r2SCAN meta-GGA predicts that CaNbF6 (11-1) (space group C2/m) (outermost layer F, subsurface CaNbF4) has a surface energy of 0.3 J/m2.

r2SCAN+rVV10 with HSE06 band edges predicts that F_Se in InSe3 (space group P1) (site 1a at 0.56 0.9 0.86, in the growth that favours it most) has a formation energy with Fermi level in mid gap of 0.91 eV.

r2SCAN meta-GGA gives the dilute limit of Sb doping in delta-TaN (remark: it replaces Ta; with a chemical potential of -0.6 eV for the replaced atom) a heat of solution from its element of 4.27 eV.

r2SCAN meta-GGA predicts that CaLaMgZn (101) (space group P4mm) (outermost layer La, subsurface Zn and, on the other side, outermost layer Mg, subsurface Ca) has a mean surface energy of 0.87 J/m² and a mean tensile surface stress averaged over directions of 0.4 N/m.

r2SCAN meta-GGA gives the (100) surface of type-I clathrate Si (space group Pm-3n) (ending in 6 Si over 2 Si) a work function of 4.7 eV. Experimentally, Si (Fd-3m) has a work function of 4.85 eV (single crystal, (100) face, n-type).

r2SCAN meta-GGA predicts that Ag2MnGeS4 (110) (space group I-4) (outermost layer half a plane of AgMn, subsurface S) has a computed gap at face of 1.45 eV.

r2SCAN with HSE06 band edges predicts that Cl_O in Sc2Mo3O12 (space group Pbcn) (site 8d at 0.17 0.36 0.2, in the growth that favours it most) has a formation energy with Fermi level in mid gap of 0.26 eV.

r2SCAN meta-GGA gives the (10-10) surface of Ge3N4 (space group P31c) (ending in Ge over Ge and 2 N, from the bulk band edges) an ionization energy of 6.1 eV.

r2SCAN+rVV10 with HSE06 band edges gives V_Sr in Ra2SrSe3 (space group P-3m1) (in the growth that favours it most) a formation energy with Fermi level at valence band top (charge +2) of 1.75 eV, a formation energy with Fermi level at valence band top (charge -1) of 3.40 eV and a formation energy with Fermi level at valence band top (charge -2) of 4.50 eV.

r2SCAN meta-GGA predicts that Y3Zn3Al2 (100) (space group Cmcm) (outermost layer Y3Zn3Al2, subsurface Y3Zn3Al2) has a tensile surface stress averaged over directions of 1.3 N/m.

r2SCAN meta-GGA gives K2AlF5 (101) (space group P4/mmm) (outermost layer half a plane of KF, subsurface 2 F, from the bulk band edges) an ionization energy of 7.8 eV.

r2SCAN meta-GGA predicts that the (010) surface of CsKMo3O10 (space group P-1) (ending in K over O) has a surface energy of 0.3 J/m2.

r2SCAN meta-GGA predicts that PtAg3 (111) (space group Pm-3m) (outermost layer PtAg3, subsurface PtAg3) has a tensile surface stress averaged over directions of 1.7 N/m.

r2SCAN+rVV10 predicts that the (101) surface of In2Se2S (space group I41md) (ending in half a plane of In over 3 Se, from the bulk band edges) has an electron affinity of 3.7 eV.

r2SCAN+rVV10 gives the (101) surface of Pb2(HF2)(PF6)F2 (space group P-1) (ending in Pb over F) a surface energy of 0.4 J/m2.

r2SCAN meta-GGA gives Bi2InS4 (110) (space group Pbam) (outermost layer Bi, subsurface S) an outer atoms move out from slab middle (Bi) of -0.12 Å.